1. clean W(110) surface, reaction SiMe3(NHSiMe3) → C6H18NSi2* + H* (by C-H scission; SiMe3(NHSiMe3) = hexamethyldisilazane), 1.13 nm² periodic slab model: r2SCAN+rVV10 Bader charge of the reacting W atom at the transition state 0.14 e, Bader charge of the reacting C atom at the transition state -0.99 e, Bader charge of the reacting H atom at the transition state -0.10 e